* MnPt3Se8 (R-3m), (0001) surface, ending in 4 Se over MnPt3, from the bulk band edges: r2SCAN+rVV10 conduction band minimum below the vacuum level 5.24 eV